First-principles data

Calculations on tetrakis(dimethylamido)hafnium adsorbed on a full inhibitor layer of benzotriazole (bound by benzotriazole + OH* → C6H4N3* + H2O; 2.1 per nm²) on amorphous SiO2 film surface with an areal OH density of 4.1/nm² (1.45 nm² surface unit cell, gas-phase pressure of 10 Pa) with transition-state theory on ωB97M-V//r2SCAN+rVV10 (remark: not checked against measurements; one patch of a glass that a learned potential made; the slab has a lower form; with estimated vibrations) yield a log10(equilibrium coverage) of the molecularly adsorbed species at 250 °C, as a fraction of sites and with reactions neglected of -6.4.
With LAK, we obtain for BCuIr (space group Fdd2, #43) (after r2SCAN structural relaxation, unit cell with c < a < b) an areal ballistic conductance for transport normal to the (111) plane of 0.191 ×10¹⁵ S/m².
Calculations on the breaking of the Si-N bond by OH⁻(aq) in SiN_x modeled as the cluster Si(NH2)(OH)2-NHSiH3 (microsolvated by 3 extra waters, 1 mol/L etchant, associative route) with r2SCAN-D4/SMD//B3LYP-D4 (remark: this method missed its lab check; the change with temperature is unreliable; probably overstates the barrier, as another protonated group would leave first; ωB97M-V's Si-N barriers are far below those from measured etch rates) yield a log10 of the reaction rate per bond in 1/s from the Eyring equation at 80 °C with 1 M etchant of 5.1.
Calculations on an isolated pair of neutral Be and S atoms (lowest electronic state found, classical scattering by the repulsive part of the potential, by centre-of-mass energy) with scalar-relativistic ωB97M-V (remark: not checked against measurements) yield a transport cross section at 100 eV of 1.68 Å², a transport cross section at 300 eV of 0.792 Å², a transport cross section at 1000 eV of 0.311 Å² and a transport cross section at 3000 eV of 0.104 Å².
Calculations on CH3CH2CH2CH3(ads) → CH3CH2CH2CH2(ads) + H(ads) on IrAl(110) with mixed Al/Ir termination with harmonic transition-state theory on r2SCAN+rVV10//rev-vdW-DF2 (remark: the same calculation in rev-vdW-DF2 missed its lab check on barriers) yield a decadic logarithm of the forward rate coefficient in s⁻¹ at 200 °C of 7.3, a decadic logarithm of the forward rate coefficient in s⁻¹ at 300 °C of 8.1, a decadic logarithm of the forward rate coefficient in s⁻¹ at 400 °C of 8.7, a log10 of the reverse reaction rate per site in s⁻¹ at unit coverages and 300 °C of 5.9 and a log10 of the probability of reaction per surface impingement from the gas at 300 °C of -3.3.
With r2SCAN, we obtain for interstitial H in a-InGaZnO4 at a reduced density of 5.24 g/cm³ (number of atoms: 168, sample index: 2, Fermi level: CBM, reference: ½H2) (remark: a learned potential made the glass; the activation energy is too high, to judge by measurements) an E_f + E_m (lowest formation energy, long-range migration barrier), q = +1 of 0.17 eV.
With r2SCAN+rVV10, we obtain for SOCl2 adsorbed at the bare (101) facet of anatase-phase TiO2 (molecular adsorbate, areal density 0.86 nm⁻²) a shortest O-Ti bond length between adsorbate and surface of 2.30 Å, a largest adsorption-induced change in S-O bond length of 0.022 Å and a largest adsorption-induced change in S-Cl bond length of -0.019 Å.
Calculations on the band of the bend of SH bonded to Ge (4 modes per cell) on dimerized Ge(100)-(2×1) slab with one Ge–SH and one Ge–H bond per dimer (all Ge–SH on the same side of the row) (A_cell = 1.3 nm²) with rev-vdW-DF2 yield an intensity-weighted centroid of the harmonic frequencies of 703 1/cm.
Calculations on P21/c Hf0.5Zr0.5O2 with 12.5% of the cations replaced by Sc and 12.5% by Ta (fully relaxed, single Hf12Zr12Sc4Ta4O64 SQS) with HSE06 (remark: not checked against measurements) yield a pseudocubic lattice parameter, shortest axis of 5.110 Å, a length of the middle pseudocubic axis of 5.159 Å and a longest edge of the pseudocubic cell of 5.288 Å.
With HSE06-D3(BJ)//r2SCAN+rVV10, we obtain for the reaction O-H* + Ru(tmm)(CO)3 → O-Ru(CO)3(tmm·H)* (Ru(tmm)(CO)3 = tricarbonyl(trimethylenemethane)ruthenium) at a full inhibitor layer of (dimethylamino)trimethylsilane (bound by SiMe3(NMe2) + H* → SiC3H9* + C2H7N; 2.8 per nm²) on Cu2O(100) with 5.6×10¹⁴ cm⁻² bridging OH (copper native oxide model) (slab cell with a surface area of 1.43 nm²) (remark: not checked against measurements; from a constrained structure, not a true saddle) a TS energy relative to separated reactants of 3.82 eV, an E_TS − E_IS, with the adsorbed state as initial state (IS) of 4.20 eV and a ΔE_TS, inhibited minus uninhibited surface, each at its best site of 3.51 eV.
With r2SCAN+rVV10, we obtain for the band of the wag of SiH2 bonded to Cl and Ge (one mode per cell) at the reacting site after the step SiH2Cl2(g) → SiH2Cl* + Cl* (at the two atoms of one dimer (bare Si and bare Ge)) on Si(001)-(2×1):H surface (termination intact outside the sites involved) (A_cell = 2.4 nm²) (remark: not checked against measurements; this method's intensities are noisy on Si and Ge, and weak ones by twofold or more; the product may have lower forms) an I_IR per cell (E ⊥ surface) of 150 km/mol.
Calculations on a surface O atom (bonded to 2 Zr, and to Si of the adsorbate; 0.2 Å above the adsorbate-free surface's top heavy atom) beside reacted SiH2I2 (split into H2ISi (on O and Zr) and I (on Zr)) on bare monoclinic ZrO2(-111) (coverage 0.75 per nm²) with PBEsol ΔSCF on r2SCAN+rVV10 geometries (remark: its lab check passed, but had no case like this; other products may be lower) yield an O 1s BE (vs. E_vac of the adsorbate-free surface, one-point calibration to experiment) of 536.45 eV and an oxygen 1s core-electron binding energy shift (ΔCEBE) from the same level in the substrate of 1.11 eV.
With r2SCAN+rVV10, we obtain for one H2 molecule in amorphous SiOₓ with x = 1.5 (modelled as Si44O66) (at one cell's lowest site, centred 3.02 Å from the nearest atom of the undisturbed glass, closest contact H to O 2.67 Å) (remark: not checked against measurements; the glass is a bond-switching model) an insertion energy (from the gas phase, negative when bound) of -0.15 eV and a zero-point energy correction to the solution energy of 0.06 eV.
With HSE06-D3(BJ)//r2SCAN+rVV10, we obtain for the reaction Sn* + F* + CH3OH(g) → Sn(OCH3)* + HF(g) at a top Sn atom (originally bonded to 5 O and 1 F) on fluorinated rutile SnO2(110) (9.3 F/nm²) (A = 1.29 nm² per surface cell) (remark: not checked against measurements; a state may be metastable; sensitive to the slab's thickness) a ΔE of ligand uptake of 0.17 eV.
Calculations on CH2C* + O* → CHC* + OH* on Mo(321) with RPBE//rev-vdW-DF2 yield a ΔE‡ from the separately adsorbed reactants of 1.35 eV.
With B2GP-PLYP-D3(BJ)//ωB97X-D3(BJ), we obtain for the gas-phase dissociation IrCl2(OH) → IrCl(OH) + Cl (remark: not checked against measurements; a ground state's spin is unsure) a bond cleavage energy at 0 K of 2.79 eV.